NbRuMo2 (No. 44); BEEF-vdW; volume 16.0 Å³ per atom
BeCu2BrCl3 (No. 8), -2.4% isotropic strain within the (010) plane; PBEsol; volume 19.8 Å³ per atom
Sn2Si2CGe3 (No. 38), 4 GPa; HSE06; volume 20.5 Å³ per atom
GaSiSb (No. 164); HSE06; volume 25.8 Å³ per atom